formula, symmetry, method, remark, lowest optical-branch frequency at the BZ center (negative for an imaginary mode) [1/cm]
Ni2 Pb1 Pt1, "I-4m2, No. 119", r2SCAN meta-GGA, doubtful, 117.3
delafossite ScCuO₂, "R-3m, No. 166", HSE06 hybrid DFT, -, 139.6